We ran r²SCAN on a Ga atom (neighbours O at 1.82, 1.86, 1.89 and 1.89 Å; nearest metal Ga at 3.08 Å; 3.97 Å from the defect) at an O vacancy (charge +1; the missing O was bonded to 3 Ga and 1 Zn; nearest metals Ga at 1.6 Å, Ga at 1.9 Å, Zn at 2.6 Å, Ga at 2.8 Å and Ga at 3.6 Å) in a-GaZnO (Ga:Zn = 5:1) (remark: not checked against measurements; a learned potential made the glass; this method's Ga and In couplings were 30 to 70% too small in two measured radicals; the isotropic part lacks core polarization; this form is never the stable one in HSE06) and found that its ⁶⁹Ga isotropic hyperfine coupling constant is 79.9 MHz, its ⁶⁹Ga principal HFCC (smallest in magnitude) is 76.5 MHz, its intermediate-magnitude principal value of the ⁶⁹Ga hyperfine tensor is 76.8 MHz and its ⁶⁹Ga hyperfine tensor eigenvalue of greatest magnitude is 86.6 MHz. We ran transition-state theory on CCSD(T)//PBE0-D3(BJ) on the gas-phase reaction MoCp(allyl)(CO)2 + NH3 → Mo(allyl)(NH2)(CO)2 + CpH (remark: not checked against measurements; the barrier from the reactants' complex may be much higher) and found that its log10 k_eff (s⁻¹) per molecule at 100 Pa co-reactant pressure and 200 °C is -22.5, its log10 k_eff (s⁻¹) per molecule at 100 Pa co-reactant pressure and 300 °C is -18.2 and its log10 k_eff (s⁻¹) per molecule at 100 Pa co-reactant pressure and 400 °C is -15.1. When gaseous Ru(cymene)(chd) (10 Pa in 100 Pa of N2, chd: 1,3-cyclohexadiene, cymene: p-cymene) is calculated with unimolecular rate theory on PBE0-D3(BJ) (remark: the same calculation in ωB97M-V missed its lab check on main-group rates; faster routes may be missing), the log10 of the upper-bound overall first-order rate of one-step unimolecular decomposition in s⁻¹ at 100 °C is -22.6, the log10 of the upper-bound overall first-order rate of one-step unimolecular decomposition in s⁻¹ at 200 °C is -13.5, the log10 of the upper-bound overall first-order rate of one-step unimolecular decomposition in s⁻¹ at 300 °C is -7.5, the log10 of the upper-bound overall first-order rate of one-step unimolecular decomposition in s⁻¹ at 400 °C is -3.4 and the temperature giving an upper bound of 0.01 s⁻¹ on the total first-order rate constant for one-step unimolecular decomposition is 440 °C. When the gas-phase reaction Si(OiPr)4 → Si(OiPr)3 + OiPr is calculated with a collision-limit estimate on ωB97M-V//PBE0-D3(BJ) (remark: not checked against measurements), the log10 of the upper limit to the high-pressure-limit rate constant (s⁻¹) at 200 °C is -38.0, the log10 of the upper limit to the high-pressure-limit rate constant (s⁻¹) at 300 °C is -27.6 and the log10 of the upper limit to the high-pressure-limit rate constant (s⁻¹) at 400 °C is -20.3. We ran ωB97M-V//r2SCAN+rVV10 on the reaction Mo(CO)6 → Mo(CO)5* + CO at a full inhibitor layer of hexanethiol (bound by HexSH + OH* → C6H13S* + H2O; 4.5 per nm²), less one molecule per cell, on amorphous Al₂O₃ film surface with an areal OH density of 7.2/nm² (1.11 nm² cell) (remark: not checked against measurements; one patch of a glass that a learned potential made; the slab has a lower form) and found that its reaction energy between isolated reactants and isolated products is 0.69 eV. We ran rev-vdW-DF2 on Al(CH3)3 adsorbed on Al/Ni-terminated NiAl(110) precovered with 1.2 iPr-amd per nm² (1.64 nm² cell, iPr-amd: N,N'-diisopropylacetamidinate) and found that its smallest bond length between Al of the adsorbate and Ni of the surface is 2.49 Å, its minimum Al(ads)-Al(surf) bond distance is 2.75 Å, its smallest bond length between C of the adsorbate and Al of the surface is 2.26 Å and its longest Al–C bond in the adsorbed species is 2.19 Å. We ran r2SCAN+rVV10//rev-vdW-DF2 on AlCpCl2 adsorbed on Al/Ir-terminated IrAl(110) (remark: the same calculation in rev-vdW-DF2 missed its lab check) and found that its E_ads (negative if bound) is -3.56 eV and its E_form using solid Al and CH₄, HCl and H₂ gases as references is 0.66 eV. We ran ωB97X-D3(BJ) on gaseous MoO2(NMe2) (name: (dimethylamido)dioxomolybdenum) and found that its zero-point energy is 2.421 eV. When the reaction Ti(N(CH3)2)3Cp(g) + 2/3 Si3H8(g) → TiSi2(s) + 3 CH3NCH2(g) + 5/2 C2H4(g) + 5/3 H2(g) is calculated with RPBE//rev-vdW-DF2 (remark: this method missed its lab check, putting depositions too far uphill), the electronic contribution to the reaction energy is 2.49 eV, the ΔG_rxn (200 °C, each gas at 1 bar) is -1.59 eV, the ΔG_rxn (300 °C, each gas at 1 bar) is -2.37 eV and the ΔG_rxn (400 °C, each gas at 1 bar) is -3.15 eV. We ran HSE on Zn on Ga's site in wurtzite GaN (space group P63mc) (net spin 1 μB at charge 0 and 0 μB at charge -1) and found that its ΔQ in the one-dimensional configuration coordinate diagram (0/-1) is 1.34 amu^½ Å and its ΔR_max between charge states 0 and -1 is 0.10 Å. When the reaction Hf(cyclo[CCHCHCHCH])* → Hf* + cyclo[CCHCHCHCH]* on Hf/N-terminated HfN(100) is calculated with harmonic transition-state theory on optB88-vdW//rev-vdW-DF2 (remark: the same calculation in rev-vdW-DF2 missed its lab check on barriers; the program warned about an electronic state; DFT didn't follow the whole path), the log₁₀ of the forward rate constant kf (s⁻¹) at 200 °C is -6.5, the log₁₀ of the forward rate constant kf (s⁻¹) at 300 °C is -3.1, the log₁₀ of the forward rate constant kf (s⁻¹) at 400 °C is -0.8 and the log10 of the site-normalized backward rate constant in s⁻¹ at unit coverages, 300 °C is 8.2. We ran harmonic transition-state theory on rev-vdW-DF2 on HCO_ads → CH_ads + O_ads on aluminum-terminated theta-phase CuAl₂(001) (remark: this method missed its lab check on barriers) and found that its log₁₀ of the forward rate constant kf (s⁻¹) at 200 °C is 6.8, its log₁₀ of the forward rate constant kf (s⁻¹) at 300 °C is 8.0, its log₁₀ of the forward rate constant kf (s⁻¹) at 400 °C is 8.8 and its log10 of the site-normalized backward rate constant in s⁻¹ at unit coverages, 300 °C is -9.3. We ran r2SCAN on r2SCAN+rVV10 geometries on an O atom (bonded to 2 O, and to Ru of the surface) of intact adsorbed O3 on Ru(0001), with a full layer of H in fcc hollows (coverage 0.99 per nm²) (remark: at best metastable, as a reacted form is lower; a bond of the surface opens) and found that its ground-state q_Bader(O) is -0.10 e, its QTAIM charge of O in the presence of the core hole, including the hole's charge is -0.09 e and its increase in the adsorbate's Bader electron population with the core hole (an overestimate of the charge transfer) is 0.79. When the reaction Ta(NH2)I3* → Ta(HI)(NH)I2* on N-terminated ε-TaN(10-11) is calculated with rev-vdW-DF2 (remark: this method missed its lab check; the barrier may be far too high, as the path may not begin at the reactant's lowest pose; only an estimate, as no saddle converged), the activation energy (Ea) relative to the adsorbed reactant state is 1.74 eV. We ran a collision-limit estimate on r2SCAN-D4//PBE0-D3(BJ) on the gas-phase reaction [Zr(NHMe)4]2 → 2 Zr(NHMe)4 (remark: not checked against measurements) and found that its log10 of the upper limit to the high-pressure-limit rate constant (s⁻¹) at 200 °C is 6.7, its log10 of the upper limit to the high-pressure-limit rate constant (s⁻¹) at 300 °C is 9.3 and its log10 of the upper limit to the high-pressure-limit rate constant (s⁻¹) at 400 °C is 11.2. We ran r2SCAN+rVV10 on wurtzite AlN containing 4.17 at.% boron relative to total cations ((0001) film at -1% biaxial strain, one quasi-random Al46B2N48 cell, uniform polarization reversal through the layered hexagonal structure) (remark: not checked against measurements) and found that its polarization reversal barrier is 498.8 meV per formula unit and its ΔE between final and initial polarization states, E_final − E_initial, with dopants kept on their original sites is 0.0 meV per formula unit. When the reaction GeH4 → GeH3* + H* (with the H going to the surface's O, opening one of the surface's Si-O bonds) on SiO₂ (amorphous, dried, strained exposed Si, 1.4 free OH/nm²) (1.45 nm² cell, gas at 10 Pa) is calculated with transition-state theory on HSE06-D3(BJ)//r2SCAN+rVV10 (remark: r2SCAN+rVV10 missed its lab check on sticking probabilities; one patch of a glass that a learned potential made; the slab has a lower form), the log10 of the net rate per site in s⁻¹ at 150 °C, ignoring competing reactions is -9.1, the log10 of the net rate per site in s⁻¹ at 250 °C, ignoring competing reactions is -7.0, the log10 of the net rate per site in s⁻¹ at 350 °C, ignoring competing reactions is -5.5 and the log10 of the net rate per site in s⁻¹ at 450 °C, ignoring competing reactions is -4.4. We ran ωB97M-V//ωB97X-D3(BJ) on gaseous InH2F (name: fluorodihydridoindium) and found that its H 1s weight in the hole orbital created by vertical ionization is 57 %, its F 2p weight in the hole orbital created by vertical ionization is 23 %, its In 5p weight in the hole orbital created by vertical ionization is 15 % and its r_rms of the orbital vacated on vertical ionisation is 1.9 Å. When the gas-phase reaction SiHMe(OEt)2 → Si(OEt)2 + CH4 is calculated with transition-state theory on ωB97M(2)//PBE0-D3(BJ) (remark: not checked against measurements), the common logarithm of the unimolecular rate coefficient in the high-pressure limit (s⁻¹), 200 °C is -27.1, the common logarithm of the unimolecular rate coefficient in the high-pressure limit (s⁻¹), 300 °C is -20.1 and the common logarithm of the unimolecular rate coefficient in the high-pressure limit (s⁻¹), 400 °C is -15.1. When polar orthorhombic HfO₂ (space group 29) with cation-site Er at 6.25% and compensating O vacancies on 1.56% of the O sublattice ((111) film at -2% biaxial strain, one quasi-random Hf30Er2O63 cell, single domain, axis 1 the long one and 3 along the polarization as counted from fluorite) is calculated with r²SCAN (remark: not checked against measurements), the clamped-film piezoelectric coefficient d33,f along the film normal is -3.02 pm/V. We ran ωB97M-V//PBE0-D3(BJ) on the gas-phase reaction [GaF]2 → 2 GaF and found that its ΔH_diss(298 K) is 90.1 kJ/mol, its ΔGr at 298 K and 1 bar is 50 kJ/mol, its ΔGr at 500 K and 1 bar is 23 kJ/mol and its ΔGr at 700 K and 1 bar is -3 kJ/mol. When a free-standing (001) film of 8 cation layers cut from monoclinic (P21/c) Hf0.5Zr0.5O2 (Hf and Zr in alternate planes, with 2 H2O taken up on each face per 27 Å² cell) is calculated with r2SCAN+rVV10 (remark: not checked against measurements; sensitive to the arrangement of H; the k-mesh can miss a band edge), the electron affinity from the bulk band edge for the surface with the higher vacuum level is 2.16 eV and the depth of the bulk conduction band minimum below vacuum on the lower-vacuum-level side is 1.85 eV. We ran r²SCAN on the Pt(Si) defect in tetragonal tungsten silicide (WSi₂) (space group I4/mmm) and found that its Pt Bader charge is -1.36 e, its atomic magnetic moment of platinum is 0.0 μB, its V_rel is 6.5 Å^3, its nearest Pt–Si separation is 2.50 Å and its nearest Pt–W separation is 2.69 Å. When the Coᵢ defect in m-hafnium(IV) oxide (charge +2, spin 1/2, about Ci symmetry, nucleus: O with 1 Co at 1.89 Å and 3 Hf at 2.15 to 2.22 Å, 1.89 Å from the atom with the most spin, mean of 2 alike) is calculated with DD-PBE0 on HSE06 geometries, the isotropic part of the ¹⁷O hyperfine tensor is 0.47 MHz, the A_dip(¹⁷O) (A∥ = A_iso + 2A_dip) is 1.98 MHz, the electric quadrupole interaction constant eQV_zz/h of O-17 is -3.75 MHz and the Voronoi atomic spin population ρ is -0.018 electrons. When an O atom (bonded to 1 In and 2 Ga; 2.70 Å from the defect) at an O vacancy (charge 0; the missing O was bonded to 2 In and 1 Ga; nearest metals Ga at 1.8 Å, In at 1.8 Å, In at 2.7 Å, Ga at 2.9 Å and Zn at 3.3 Å) in amorphous InGaZnO₄ with a low mass density of 5.53 g cm⁻³ is calculated with LAK on r2SCAN geometries (remark: such values missed their lab check; a learned potential made the glass), the ¹⁷O NMR quadrupolar coupling parameter C_Q is 4.83 MHz. When an In atom (neighbours O at 2.08, 2.13 and 2.13 Å; nearest metal Zn at 2.78 Å; 2.13 Å from the defect) with the most spin in its sphere at an O vacancy holding one H (charge 0; as H on metal; the missing O was bonded to 2 In and 2 Zn; nearest metals Zn at 2.0 Å, In at 2.1 Å, In at 2.4 Å, Zn at 3.0 Å and Zn at 3.1 Å) in a-InZnO (In:Zn = 1:3) is calculated with HSE06 on r2SCAN geometries (remark: a learned potential made the glass; this form is never the stable one in HSE06), the s-channel spin population in the atom's projector augmented-wave sphere is 0.168 electrons, the l = 1 projected spin population in the atom's PAW augmentation sphere is 0.100 electrons and the d spin density integrated over the atom's PAW sphere is 0.000 electrons. When TiNiSi-type ScRuSi (r2SCAN structure, axes b < a < c) is calculated with GGA-PBEsol, the resistivity–mean free path product for transport along a, constant-λ approximation is 23.1 ×10⁻¹⁶ Ω m², the ρ₀λ product along b (constant mean free path approximation) is 9.97 ×10⁻¹⁶ Ω m², the product of bulk resistivity and electron mean free path for current along c, with constant mean free path is 13.2 ×10⁻¹⁶ Ω m² and the product of bulk resistivity and electron mean free path ρ0λ (constant λ, conductivity averaged over directions) is 13.7 ×10⁻¹⁶ Ω m². We ran transition-state theory on ωB97M(2)//PBE0-D3(BJ) on the gas-phase reaction GaH2(NEtMe) → GaH + HNEtMe (remark: not checked against measurements) and found that its common logarithm of the unimolecular rate coefficient in the high-pressure limit (s⁻¹), 200 °C is -15.0, its common logarithm of the unimolecular rate coefficient in the high-pressure limit (s⁻¹), 300 °C is -10.1 and its common logarithm of the unimolecular rate coefficient in the high-pressure limit (s⁻¹), 400 °C is -6.6. We ran RPBE//r2SCAN+rVV10 on the etch step *Al + *NH + HCl(g) + H2O(g) → *Al-Cl + *NH-H + H2O(g) (HCl splitting its H-Cl bond over Al and NH, with H2O as the proton's relay) on AlN(10-10), with one F on each top Al and one H on each top N (0.93 nm² cell) (remark: not checked against measurements) and found that its combined adsorption energy E_ads of both molecules in the pre-reaction complex (negative if favourable) is -0.20 eV, its ΔE_rxn with reactants and products at infinite separation is 2.31 eV and its energy change on forming the adsorbed products from the separated reactants is 2.13 eV. When wurtzite-phase AlN in which phosphorus occupies 2.08% of the anion positions (stress-free, Al48PN47 cell) is calculated with HSE (remark: the same calculation in r2SCAN+rVV10 missed its lab check), the ε∞ (E ⊥ c) is 4.23 and the high-frequency relative permittivity ε∞ along c is 4.42. We ran transition-state theory on r2SCAN+rVV10 on the reaction O-H* + Ru(EtCp)2 → O-Ru(EtCp)* + EtCpH (Ru(EtCp)2 = bis(ethylcyclopentadienyl)ruthenium) at a full inhibitor layer of acetylacetone (enol) (bound by Hacac + OH* → C5H7O2* + H2O; 2.0 per nm²), less one molecule per cell, on amorphous TiO2 with 4.1 OH per nm² (1.46 nm² cell, gas at 10 Pa) (remark: not checked against measurements; one patch of a glass that a learned potential made; with estimated vibrations) and found that its Arrhenius activation energy referenced to the adsorbed state at 250 °C is 2.41 eV, its log10(A / s⁻¹) for the reaction from the adsorbed state at 250 °C is 12.7, its log10 k_fwd (k_fwd in s⁻¹, adsorbed reactant) at 250 °C is -10.5, its log10 of the reverse rate constant in s⁻¹ at 250 °C is 1.9, its Ea for desorption of the gaseous product (Arrhenius, 250 °C) is 0.90 eV and its lg(A/s⁻¹), desorption of the gaseous product, T = 250 °C is 18.3. When the As(Ga) defect in gallium monoarsenide (GaAs) (net spin 1 μB at charge +1 and 0 μB at charge 0) is calculated with HISS (remark: this level is far from its measurements; such values missed their lab check), the Franck–Condon shift dFC in charge state +1, from the geometry of charge state 0 is 0.13 eV, the Huang–Rhys factor in charge state +1, starting from the geometry of charge state 0 is 6.2, the ħΩ (charge +1, +1/0 configuration coordinate) is 19 meV, the Franck–Condon shift dFC in charge state 0, from the geometry of charge state +1 is 0.13 eV, the Huang–Rhys factor in charge state 0, starting from the geometry of charge state +1 is 6.3 and the ħΩ (charge 0, +1/0 configuration coordinate) is 20 meV.